DFT results

fluorinated monoclinic HfO2(001) surface with 7.6 bridging F atoms per nm², surface Hf atom (bonded to 4 O and 2 F, and to F of the adsorbate; 1.1 Å below the adsorbate-free surface's top heavy atom) beside intact adsorbed CF4, coverage 0.95 × 10¹⁴ cm⁻²; r2SCAN+rVV10 (remark: one of several forms of this termination; the surface is metastable, as it has a lower form); shortest Hf–O bond 1.93 Å; maximum bond distance r_max(Hf–O) 2.18 Å; shortest Hf–F bond 2.09 Å; maximum bond distance r_max(Hf–F) 2.14 Å; Hf–F(ads) bond length 2.55 Å